Computed values

Calculations on thermal (plasma-free) ALD of Co on Co(0001), Co(CO)3(NO) + CH3CH2OH chemistry (doses: 10 Pa for 2 s then 100 Pa for 10 s, with 5 s purges) with a mean-field microkinetic model on optB88-vdW//rev-vdW-DF2 (worse than guessing on published processes) (remark: this model missed its lab check; the model has no sink for the precursor's carbon, so any that stays limits growth; unlimited, CVD-like growth from an endless supply of gas, with solid CoN (which is unstable to its elements at 300 °C, and so stands for an impure film) favoured; the precursor alone deposits more if its residues can form a compound) yield a net Co GPC at 300 °C of 27 atoms/nm² and a net Co GPC at 400 °C of 1100 atoms/nm². With a mean-field microkinetic model on optB88-vdW//rev-vdW-DF2 (worse than guessing on published processes), we obtain for CoSi2 thermal ALD (CpCo(CO)2 → SiH4 → H2) on Co/Si-terminated CoSi2(110) (doses: 10 Pa for 2 s then 100 Pa for 10 s then 100 Pa for 10 s, with 5 s purges) (remark: this model missed its lab check; the precursor already loosens a ligand as it lands; the model has no sink for the precursor's carbon, so any that stays limits growth; no growth of CoSi2, with solid SiC favoured; that may be false, as this functional puts deposition too far uphill) a net Co GPC at 200 °C of 0.00 atoms/nm² and a net Si GPC at 200 °C of 0.00 atoms/nm².